Calculated properties

Task: estimate the HSE06 result for AgInGa5 (space group P4/mmm, #123) (+1.2% equibiaxial strain in (110)).
Answer: electronic density of states near the Fermi level (within about 0.2 eV) 0.256 states/eV per atom and average in-plane normal stress (+ tensile, − compressive) 0.433 GPa

Q: What does rVV10 give for MnRu2As (space group P4/mmm, #123) (up-up-down spin configuration) (remark: doubtful)?
A: The energy difference ΔE with respect to the FM-initialised solution is 57.14 meV per Mn atom.